Computed values

Formula	System	Method	Remark	WF at 8.6 per nm² [eV]	Adsorbate Bader charge, averaged over the adlayer, at 8.6 adsorbates/nm² [e]	WF at 10.0 per nm² [eV]	Adsorbate Bader charge, averaged over the adlayer, at 10.0 adsorbates/nm² [e]
atomic bromine adsorbed as a layer on Al-terminated Al3Ti(110)	A = 1.4 nm²	rev-vdW-DF2	the surface itself rearranges; may be far too high, as forms that rebuild the surface were set aside	5.38	-0.74	5.61	-0.76